F diffusion along the [1-210] symmetric tilt boundary with a (10-11) boundary plane in hcp Ru
functional: DFT-r2SCAN
remark: this method missed its lab check
segregation energy from its most stable site in bulk Ru (negative if bound): -0.73 eV